Calculated properties

Crystal  Symmetry  Case  Functional  Result  measured
monoclinic ordered Al0.75Ga0.25P0.25As0.75  No. 8  -  GGA-PBEsol  density 3.797 g/cm³; mean distance to the nearest neighbour 2.413 Å; lattice constant a 13.19 Å; lattice constant b 3.976 Å; lattice constant c 6.886 Å; β of the conventional cell 100.1 °  -
orthorhombic Ti-Co-Ir-Al compound Ti3Co3IrAl  No. 20  -  r²SCAN  density 8.341 g/cm³; mean distance to the nearest neighbour 2.550 Å; lattice constant a 5.997 Å; lattice constant b 11.97 Å; lattice constant c 5.984 Å; mean distance from the Ir site to its 8 nearest neighbours 2.609 Å  -
trigonal Zr3VSe5Te3  No. 156  -  rVV10  density 5.689 g/cm³; mean distance to the nearest neighbour 2.730 Å; lattice constant a 3.831 Å; lattice constant c 25.32 Å; mean distance from the Zr site to its 6 nearest neighbours 2.787 Å  -
tetragonal lead cobalt sulfide (PbCoS2)  No. 129  ferromagnetic (110) sheets with alternating magnetization  GGA-PBEsol  density 7.423 g/cm³; mean distance to the nearest neighbour 2.400 Å  -
Sr2HgGe  Pm-3m  -  r²SCAN  density 6.248 g/cm³; mean distance to the nearest neighbour 3.301 Å; lattice constant a 7.812 Å  -
rhombohedral niobium aluminum carbide (Nb4AlC2)  No. 166  -  r²SCAN  density 6.913 g/cm³; mean distance to the nearest neighbour 2.287 Å; lattice constant a 3.122 Å; lattice constant c 36.09 Å; mean distance from the Al site to its 12 nearest neighbours 3.017 Å  -
trigonal zirconium tantalum gallium carbide (ZrTaGaC)  No. 156  -  r²SCAN  density 9.545 g/cm³; mean distance to the nearest neighbour 2.381 Å; lattice constant a 3.198 Å; lattice constant c 27.80 Å; mean distance from the Ta site to its 3 nearest neighbours 2.189 Å  -
CsTlRuH6  F-43m  -  r²SCAN  density 5.819 g/cm³; mean distance to the nearest neighbour 1.957 Å; lattice constant a 7.975 Å; mean distance from the H site to its first shell of neighbours 1.706 Å  -
cubic ordered Al0.5Ga0.5  No. 221  -  r²SCAN  density 4.747 g/cm³; mean distance to the nearest neighbour 2.801 Å; lattice constant a 3.234 Å; shortest distance from Ga to another atom 2.801 Å  -
orthorhombic lithium silver tantalum selenide (LiAg2TaSe4)  No. 46  -  r²SCAN  density 5.499 g/cm³; mean distance to the nearest neighbour 2.457 Å; lattice constant a 8.361 Å; lattice constant b 8.262 Å; lattice constant c 12.58 Å  -
tetragonal hafnium zirconium nickel arsenide (Hf2ZrNi4As4)  No. 121  -  r²SCAN  density 8.614 g/cm³; mean distance to the nearest neighbour 2.458 Å; lattice constant a 5.767 Å; lattice constant c 11.39 Å; mean distance from the As site to its 4 nearest neighbours 2.487 Å  -
orthorhombic palladium antimonide (PdSb)  No. 63  -  GGA-PBEsol  density 9.404 g/cm³; mean distance to the nearest neighbour 2.739 Å; lattice constant a 4.095 Å; lattice constant b 7.061 Å; lattice constant c 5.575 Å; mean distance from the Sb site to its 6 nearest neighbours 2.740 Å  PdSb (sudburyite, P63/mmc): density 9.37 g/cm³
Pb2Zn2STe3  R3m  -  r²SCAN  density 5.928 g/cm³; mean distance to the nearest neighbour 2.707 Å; lattice constant a 4.198 Å; lattice constant c 52.85 Å; mean distance from the Pb site to its 4 nearest neighbours 3.149 Å  -
monoclinic Al6N3As2Bi  No. 8  -  r²SCAN  density 4.569 g/cm³; mean distance to the nearest neighbour 2.059 Å; lattice constant a 11.61 Å; lattice constant b 3.336 Å; lattice constant c 11.34 Å; β of the conventional cell 111.3 °  -
tetragonal cadmium gold gallium selenide (Cd2AuGaSe4)  No. 121  -  r²SCAN  density 6.284 g/cm³; mean distance to the nearest neighbour 2.509 Å; lattice constant a 6.031 Å; lattice constant c 11.73 Å; mean distance from the Cd site to its 4 nearest neighbours 2.653 Å  -
SbAs  Pmma  Pmma order with 33% unlike pairs  r²SCAN+D3(BJ)  density 6.227 g/cm³; mean distance to the nearest neighbour 2.693 Å  SbAs (allemontite, R-3m): density 6 g/cm³